Calculated properties

Compound & Symmetry & Functional & Volume [Å³ per atom] \\
\hline
Mn3FeB2 & Fmm2 & rMS-RPBEl & 8.5 \\